Computed values

With B3LYP-D4/C-PCM, we obtain for the second intermediate in the aqueous cleavage of the Si-O bond of Si(OH)F2-OSiH3 (a cluster model of SiO2) by water (helped by NH4⁺) (3 further explicit waters, etchant at 1 mol/L, associative path; at this point: adduct) a Si-O bond distance (bond to the leaving group) of 1.676 Å.

Calculations on GaN (wurtzite), Gd content 16.7% of cation sites ((0001) film at 0% biaxial strain, one quasi-random Ga40Gd8N48 cell) with r2SCAN (remark: not checked against measurements) yield a static k value perpendicular to the c-axis at fixed strain of 10.92 and an ε_33^S (static) of 12.74.

With HSE06 (relaxed in HSE06), we obtain for N on O's site in amorphous In-Ga-Zn oxide (In:Ga:Zn = 2:1:1) (at an O site originally bonded to Zn at 1.92 Å, Zn at 2.02 Å, In at 2.09 Å, In at 2.15 Å) (remark: a learned potential made the glass; not checked against measurements, and a related check on crystals missed; the RPA puts such levels lower in energy; one site in one model) a (1+/1−) charge transition level below the CBM of 0.88 eV.

With binary-encounter-Bethe (BEB) theory on Hartree-Fock orbitals with an ωB97M-V threshold, we obtain for gaseous BHMeCl (name: chloro(methyl)borane) (remark: not checked against measurements) a total ionisation cross section σ_ion for 100 eV electrons of 7.88 Å², a total ionisation cross section σ_ion for 200 eV electrons of 6.14 Å², a total ionisation cross section σ_ion for 500 eV electrons of 3.54 Å² and a total ionisation cross section σ_ion for 1000 eV electrons of 2.13 Å².

With RPBE//r²SCAN+rVV10, we obtain for the reaction O-H* + SiH2I2 → O-SiHI2* + H2 (first ligand exchange) on α-cristobalite SiO2(101) surface with 4.9 single silanol groups/nm² (1.63 nm² cell) (remark: r2SCAN+rVV10 missed its lab check on barriers) an E_a (from the adsorbed state) of 1.42 eV, a barrier height measured from the separated reactants of 1.69 eV, a transition-state energy relative to the adsorbed products of 2.33 eV and an overall kinetic barrier (largest E_later − E_earlier over all pairs of states, counting desorption) of 1.69 eV.

With CCSD(T)//ωB97X-D3(BJ), we obtain for the homogeneous gas reaction in which SiHCl3 and SiH(CH3)3 swap ligands to yield SiH2Cl2 and SiCl(CH3)3 (remark: not checked against measurements) an enthalpy of the singlet transition state relative to the separated reactants at 298 K of 166.7 kJ/mol.

Calculations on aniline adsorbed on H-capped silicon (100)-(2×1) surface, one H on each atom of the dimers (1.18 nm² cell) with r²SCAN+rVV10 yield a Δμ_z of the cell on adsorption, with z along the outward normal and positive meaning positive end outward of 0.04 e Å, a ZPVE contribution to the adsorption energy of 0.02 eV and a ΔS_ads (harmonic, 250 °C, 1 bar) of -153 J/(mol K).

Calculations on an O atom (bonded to 2 In, 1 Ga and 1 Zn; 2.47 Å from the defect) at an O vacancy (charge 0; the missing O was bonded to 1 Ga and 2 Zn; nearest metals Ga at 1.6 Å, Zn at 1.7 Å, Zn at 1.7 Å, Zn at 3.0 Å and Zn at 3.2 Å) in a-In–Ga–Zn–O with cation ratio In:Ga:Zn = 5:1:3 with LAK on r²SCAN geometries (remark: such values missed their lab check; a learned potential made the glass) yield a C_Q(¹⁷O) of -2.52 MHz.